Simulation summary

When FrCu3TiS4 [P21/m] is calculated with r²SCAN, the minimum Ti–S interatomic distance is 2.22 Å, the minimum Cu–S interatomic distance is 2.28 Å and the minimum Fr–S interatomic distance is 3.66 Å.
We ran r²SCAN on rhombohedral CaBi₂PdO₆ [R3, no. 146] and found that its energy above hull (E_hull) is 58 meV/atom, its cohesive energy per atom is 4.21 eV per atom, its ρ_calc is 7.81 g/cm3 and its formation energy per atom including spin-orbit coupling is -1.341 eV per atom.